r2SCAN meta-GGA gives Ta₂VC₂ (C2/m, monoclinic) a V_zz(V) of -7.61 ×10²¹ V/m², an asymmetry parameter of the electric field gradient at V of 0.38, a V NQCC (absolute value) of 9.57 MHz and a position of the highest-frequency peak in the vanadium NQR spectrum of 2.02 MHz.

r2SCAN shifted to the HSE06 gap gives SrZnOSe (Cmc21) a refractive index n_a at 589 nm of 2.32, an index of refraction for b-polarized light (589 nm) of 2.16 and an index of refraction along c at a wavelength of 589 nm of 2.14.

r2SCAN meta-GGA predicts that Y₂CrAuC (P4/mmm, tetragonal) has a DOS at the Fermi level of 0.34 per eV per atom.

r2SCAN meta-GGA gives Ba₂Pd₆GaSi (C2/m, monoclinic) a CIELAB lightness L* of 77, a CIELAB a* of -2, a CIELAB b* (+ yellow, − blue) of -3 and a chroma (C*_ab) of 3.